DFT results

1. Mg3Cd [P63/mmc]: PET-MAD scaled to r2SCAN, in a cluster expansion on structures that the potential relaxed and DFT didn't order–disorder transition temperature from an MLIP-based cluster expansion scaled to DFT 530 K, temperature of complete disorder from a cluster expansion fitted to a machine-learned potential and scaled to DFT 540 K, antisite fraction at 1000 K (MLIP cluster expansion scaled to DFT) 75 %, DFT-scaled ordering energy (ML potential cluster expansion) 32 meV/atom